First-principles data

* amorphous phase of In-Ga-Zn-O with 2:1:1 cation stoichiometry, In atom (bonded to 5 O; 3.02 Å from the defect) at an O vacancy holding one H (charge +1; as H on metal; the missing O was bonded to 1 In and 2 Ga; nearest metals Ga at 1.7 Å, Ga at 2.2 Å, In at 2.3 Å, In at 3.0 Å and Zn at 3.4 Å): DFT-r2SCAN (remark: such values missed their lab check, which had only other elements; a learned potential made the glass; the sign means little, as η is near 1) quadrupole coupling constant C_Q of ¹¹⁵In -194 MHz, asymmetry parameter of the nuclear quadrupole interaction 0.97
* TiO₂ (titanium oxide) (No. 136), rutile-type, tension parallel to [001] (other stress components fully relaxed): DFT-r2SCAN (remark: not checked against measurements; approximate; only a few wavevectors were tested) ideal strength (true stress, limited by phonon instability) 3.24 GPa, nominal tensile strain at the onset of instability 0.83 %
* wurtzite ZnO (P63mc), Cu on Zn's site next to S on O's site, charge +2, C1 symmetry, local vibrational mode: the highest of 3 found about its light atoms, mainly a stretch of O-S: RPBE at r2SCAN's lattice (remark: its lab check passed, but had no case like this) harmonic vibrational frequency 662 1/cm
* SiMe3(NMe2) adsorbed on α-quartz SiO2(10-10) with 7.6 vicinal silanols per nm², coverage 0.76 per nm², reacted: SiC5H16N (with H from the surface, unbound): RPBE-D3//r2SCAN+rVV10 (remark: the same calculation in r2SCAN+rVV10 missed its lab check; other products may be lower) reactive adsorption energy relative to the gas-phase molecule (negative = exothermic) -0.97 eV